When Ti_Hf (site 2 of 3) in rhombohedral Hf6C5 (No. 166) (substituted fraction x = 1/18) is calculated with SevenNet-0 (machine-learned potential) (remark: doubtful: it relaxed to a cell whose proportions differ from the given one's by over 8%), the substitution energy E_sub is 0.30 eV.
When monoclinic InGa3Al4N2P6 (No. 8) is calculated with DFT (r2SCAN), the ΔE_f is -0.40 eV atom⁻¹.
When monoclinic W2Mo8Cr (No. 12) is calculated with HSE12, the N(E) within ~0.4 eV of E_F is 0.406 states/eV per atom.
We ran rVV10 on monoclinic La2Ir2Au (No. 10) and found that its N(E) within ~0.4 eV of E_F is 0.648 states/eV per atom.
When a two-dimensional structure of monoclinic InSbS (No. 8) (thickness 1 layer) is calculated with SevenNet-l3i5+D3(BJ) (machine-learned potential), the ΔE_f is -0.16 eV atom⁻¹.
When tetragonal LaScPd2 (No. 123) is calculated with DFT-PBEsol, the lowest zone-centre optic mode frequency (negative when imaginary) is 66.10 cm^-1.
We ran PET-OMAD-S (machine-learned potential) on neutral Si_Ge in tetragonal SiGe (No. 91) (in the silicon-rich limit, using a cell of 64 atoms) and found that its ΔE_f is 0.01 eV.
When an orthorhombic Pb2CdS3(001) slab (No. 63) (8.7 Å thick) is calculated with hybrid DFT (HSE06), the mean nearest-neighbour (NN) spacing is 2.681 Å, the film thickness measured between the outermost atomic centers is 5.888 Å and the shortest interatomic distance is 2.539 Å.
As measured, WO3 (P21/c) has a band gap of 2.7 eV (n-type). When tetragonal tungsten trioxide (No. 129) is calculated with HSEsol, the calculated width of the largest electronic gap close to E_F is 1.708 eV and the calculated HOMO-LUMO gap is 1.708 eV.
When Cl substituting for O in BaCu2O4 (I41/a) (1 in 16) is calculated with hybrid DFT (HSE06), the calculated HOMO-LUMO gap is 1.326 eV, the total spin magnetic moment of the cell is 1 μ_B and the maximum atom-resolved spin moment is 0.604 μ_B.
We ran hybrid DFT (HSE06) on tetragonal Cd4ZnSeTe4 (No. 119) and found that its calculated width of the largest electronic gap close to E_F is 1.474 eV and its calculated HOMO-LUMO gap is 1.474 eV.
When the (10-10) surface of RhPt3 (R-3m) (7.9 Å film) is calculated with DFT (r2SCAN), the E_surf is 2.04 J/m^2.
We ran GW (G0W0 from r2SCAN) on tetragonal AgIn2PSe2 (No. 119) and found that its calculated lowest direct bandgap is 0.677 eV.
We ran hybrid DFT (HSE06) on the (010) surface of PbSn2Te3 (Immm) (6.3 Å film) and found that its electron affinity is 3.18 eV.
When the (010) surface of BeCd2SeTe2 (Imm2) (6.4 Å film) is calculated with TASK, the electron affinity is 3.06 eV.
We ran DFT-PBEsol on neutral V_Mo (site 3 of 5) in orthorhombic Mo12PtGe3 (No. 47) (supercell size: 32 atoms) and found that its N(E) within ~0.4 eV of E_F is 0.666 states/eV per atom.